DFT results

When AcBiTe (space group I4/mmm) (face: (0 0 1)) is calculated with r2SCAN meta-GGA, the surface energy of the lowest termination of (001) is 0.37 J/m² and the work function of the lowest termination of (001) is 5.19 eV.